Computed values

amorphous InGaZnO4 of low density (5.53 g/cm³), Zn atom (bonded to 3 O and 1 H; to 4 O without the defect; 1.83 Å from the defect) at interstitial H (charge -1; as H on metal; nearest metals Ga at 1.7 Å, Zn at 1.8 Å, Zn at 2.1 Å, Zn at 3.3 Å and Ga at 3.7 Å) / LAK on r²SCAN geometries (remark: such values missed their lab check; a learned potential made the glass; usually not the lowest form at this charge; includes a lasting rearrangement of the glass) / ⁶⁷Zn quadrupole coupling constant (C_Q): 30.8 MHz